Compound & System & Theory & Remark & Result \\
\hline
BH$_{3}$ on NH-terminated TiN(111), with 1 ML NH in the next-layer N sites & coverage 1.08 per nm², intact & vdW-DF2 & an idealized termination; a bond of the surface opens & shortest bond length between an B atom of the adsorbate and an N atom of the surface 1.61 angstrom \\
BMe3 adsorbed on β-Si3N4(0001) with 6.0 NH2 and 6.0 NH per nm² & coverage 0.67 per nm², intact & r2SCAN+rVV10 & - & shortest bond length between an B atom of the adsorbate and an N atom of the surface 1.69 angstrom; maximum change in B–C bond length upon adsorption 0.060 angstrom \\